Simulation summary

At the r²SCAN level, an added silver atom in amorphous SiO2 of normal density made by bond switching (charge state +2, ground-state site in each structural model, averaged over models) (remark: the glass is a bond-switching model) shows a Bader charge of Ag of 0.98 e and a N↑ − N↓ of 1 Bohr magnetons.